Computed values

La4Bi2AsP (P2/m)
functional: r2SCAN+rVV10
density of states at the Fermi level: 0.089 per eV per atom

TaWB (Cmcm)
functional: r2SCAN
density of states at the Fermi level: 0.29 per eV per atom

ErPdP (Pnma)
functional: r2SCAN
density of states at the Fermi level: 0.022 per eV per atom

MgNi₄P₂ (R3̄m)
functional: r2SCAN
density of states at the Fermi level: 0.54 per eV per atom

Tb₄PdGa₁₂ (Im3̄m)
functional: r2SCAN
density of states at the Fermi level: 0.19 per eV per atom

Sr₃Pt₂Ga₄ (C2/m)
functional: r2SCAN
density of states at the Fermi level: 0.53 per eV per atom

T2-phase Nb₅GeB₂
functional: r2SCAN
density of states at the Fermi level: 0.37 per eV per atom

Pr₅Sn₃ (I4/mcm)
functional: r2SCAN
density of states at the Fermi level: 0.78 per eV per atom

Y₂CuZn₇ (P4̄m2)
functional: r2SCAN
density of states at the Fermi level: 0.50 per eV per atom

Mn2FeAl (Pmmm)
functional: r2SCAN
density of states at the Fermi level: 0.49 per eV per atom

Th₆Mn₂₃ (Fm3̄m)
functional: r2SCAN
density of states at the Fermi level: 0.55 per eV per atom

NiSbP (P2₁/c)
functional: r2SCAN
density of states at the Fermi level: 0.37 per eV per atom

Ba₂YbReO₆ (Fm3̄m)
functional: r2SCAN
density of states at the Fermi level: 0.52 per eV per atom

C15 LuRh₂
functional: r2SCAN
density of states at the Fermi level: 0.51 per eV per atom

NiGa4Al (I4/mcm)
functional: r2SCAN
density of states at the Fermi level: 0.17 per eV per atom

Ca₂CoSi (Fmm2)
functional: r2SCAN+rVV10
density of states at the Fermi level: 0.76 per eV per atom

ZnRh₃O₆ (Cmmm)
functional: r2SCAN
density of states at the Fermi level: 0.48 per eV per atom

LaHgTc₂O₈ (P3̄m1)
functional: r2SCAN+rVV10
density of states at the Fermi level: 0.41 per eV per atom

Ba3LaRh2O9 (P-3m1)
functional: r2SCAN
density of states at the Fermi level: 0.33 per eV per atom

La₃Ti₂O₇ (Fmmm)
functional: r2SCAN+U
density of states at the Fermi level: 0.19 per eV per atom

Ni₅Zn₄Al (P4/mmm)
functional: r2SCAN
density of states at the Fermi level: 0.37 per eV per atom

SrAu2ZnIn (I-4m2)
functional: r2SCAN
density of states at the Fermi level: 0.48 per eV per atom

Y₂IrAu₃Al₄ (P4̄m2)
functional: r2SCAN
density of states at the Fermi level: 0.48 per eV per atom

Pt₅SiSb (P4/mmm)
functional: r2SCAN
density of states at the Fermi level: 0.43 per eV per atom

Rh6Ga5Sn (Cmmm)
functional: r2SCAN
density of states at the Fermi level: 0.31 per eV per atom

SrIrGe₂Si (I4mm)
functional: r2SCAN
density of states at the Fermi level: 0.33 per eV per atom

Ti₅TaZn₄ (P4/mmm)
functional: r2SCAN
density of states at the Fermi level: 0.57 per eV per atom

Sc5TiIn6 (Immm)
functional: r2SCAN
density of states at the Fermi level: 0.48 per eV per atom

YSc₂Hf (C2/m)
functional: r2SCAN
density of states at the Fermi level: 0.99 per eV per atom

Zr₃SiO (Cmcm)
functional: r2SCAN
density of states at the Fermi level: 0.32 per eV per atom

TlCu3Br8 (Pm)
functional: r2SCAN+U+rVV10
density of states at the Fermi level: 0.35 per eV per atom

Ba3Ca2Bi4 (C2/m)
functional: r2SCAN+rVV10
density of states at the Fermi level: 0.25 per eV per atom